* EuK2Si4O10F (P21/m, monoclinic): DFT (r2SCAN) formation energy per atom -3.02 eV per atom
* WTi2B6 (P6/mmm, hexagonal): DFT (r2SCAN) formation energy per atom -0.82 eV per atom
* PuCa2RbCl8 (P2/m, monoclinic): r2SCAN+U formation energy per atom -2.51 eV per atom
* Sn3Mo4Ti2C3 (C2/c, monoclinic): DFT (r2SCAN) formation energy per atom -0.28 eV per atom
* Pd3VTe8 (C2/m): r2SCAN+rVV10 formation energy per atom -0.35 eV per atom
* SnFeBa2O6 (Fm-3m, cubic): r2SCAN+U formation energy per atom -2.32 eV per atom
* InCuK2Cl6 (Fm-3m, cubic): r2SCAN+rVV10 formation energy per atom -1.63 eV per atom
* PdCuAc2O6 (P21/c, monoclinic): r2SCAN+U formation energy per atom -2.31 eV per atom
* LaCaAsSe (R3m, rhombohedral): r2SCAN+rVV10 formation energy per atom -2.02 eV per atom
* Ru4VHf3 (P4/mmm, tetragonal): DFT (r2SCAN) formation energy per atom -0.68 eV per atom
* PdLaCa (P21/c, monoclinic): DFT (r2SCAN) formation energy per atom -0.51 eV per atom
* Co3YLa7 (P3m1, trigonal): DFT (r2SCAN) formation energy per atom 0.05 eV per atom
* TiCe8S17 (C2/m, monoclinic): DFT (r2SCAN) formation energy per atom -2.06 eV per atom
* Os2ZnBa3O9 (P63/mmc, hexagonal): DFT (r2SCAN) formation energy per atom -2.13 eV per atom
* PdRhCa2P2 (Pmc21, orthorhombic): DFT (r2SCAN) formation energy per atom -1.14 eV per atom
* Ti5Ba6OS15 (C2221, orthorhombic): DFT (r2SCAN) formation energy per atom -2.10 eV per atom
* CuRb3Ge4 (Pmmn, orthorhombic): DFT (r2SCAN) formation energy per atom -0.24 eV per atom
* Rb2Cu2MnTe4 (C2/m): r2SCAN+rVV10 formation energy per atom -0.62 eV per atom
* InV5 (Cmmm, orthorhombic): DFT (r2SCAN) formation energy per atom -0.01 eV per atom
* Ti5MgS10 (P-1, triclinic): DFT (r2SCAN) formation energy per atom -1.57 eV per atom
* AlBiGeO5 (Pbam, orthorhombic): DFT (r2SCAN) formation energy per atom -2.15 eV per atom
* V4AgS8 (F-43m, cubic): DFT (r2SCAN) formation energy per atom -0.95 eV per atom
* Co3La2SrO9 (P-1, triclinic): r2SCAN+U formation energy per atom -2.34 eV per atom
* Al7Ni16Sc6 (Fm-3m, cubic): DFT (r2SCAN) formation energy per atom -0.60 eV per atom